Computed values

formula & case & functional & remark & mean bond length of O bound to 2 cations (at the polarization's negative face) [Å] & mean Bader charge of O bound to 2 cations (at the polarization's negative face) [e] & mean bond length of O bound to 3 cations (at the polarization's negative face) [Å] & mean Bader charge of O bound to 3 cations (at the polarization's negative face) [e] & mean bond length of O bound to 4 cations (at the polarization's negative face) [Å] & mean Bader charge of O bound to 4 cations (at the polarization's negative face) [e] \\
\hline
freestanding (111)-oriented Hf$_{0.5}$Zr$_{0.5}$O$_2$ thin film 6 cation layers thick, cut from the ferroelectric orthorhombic Pca2_1 phase & polar along c, Hf and Zr ordered in alternate layers, positive face carrying 1 extra OH⁻ and negative face 1 extra H⁺ per 45 Å² & r2SCAN+rVV10 & not checked against measurements & 2.00 & -1.27 & 2.15 & -1.34 & 2.18 & -1.33 \\